Compound	Case	Theory	Remark	Δ_subH at 298 K [kJ/mol]
solid Mg(tmeda)(hfac)2	molecular crystal, space group C2/c, Z = 2 in the primitive cell	rev-vdW-DF2	this method missed its lab check on differences between like compounds; this functional's sublimation energies depend on the pseudopotentials	116.4
solid Ti(C6H10NO2)2(OtBu)2 (C6H10NO2 has SMILES CC([O-])=CC(=O)N(C)C)	molecular crystal, space group C2/c, Z = 2 in the primitive cell	rev-vdW-DF2	this method missed its lab check on differences between like compounds; this functional's sublimation energies depend on the pseudopotentials	150.5